Simulation summary

A surface Ru atom (bonded to 9 Ru, and to Xe of the adsorbate; level with the adsorbate-free surface's top heavy atom) beside reacted XeF2 (split into Xe (on Ru) and 2 × F (on Ru)) on pristine ruthenium (0001) substrate (coverage 0.99 per nm²) was studied in PBEsol ΔSCF on r2SCAN+rVV10 geometries (remark: its lab check passed, but had no case like this; other products may be lower), where its binding energy of the Ru 3d5/2 photoemission line (zero at the Fermi level, calibrated using one measured line) equals 279.67 eV and its Ru 3d5/2 CLS relative to the substrate component equals -0.33 eV.

A surface Ru atom (bonded to H, 6 Al and 4 Ru; level with the adsorbate-free surface's top heavy atom; one of 2 alike) beside reacted B2H6 (split into B2H4 (on Ru) and 2 × H (on Ru)) on bare RuAl(110) (coverage 1.00 per nm²) was studied in RPBE ΔSCF on r2SCAN+rVV10 geometries (remark: its lab check passed, but had no case like this; its calibration, in a metal, may not carry over; other products may be lower), where its binding energy of the Ru 3d5/2 photoemission line (zero at the Fermi level, calibrated using one measured line) equals 278.63 eV.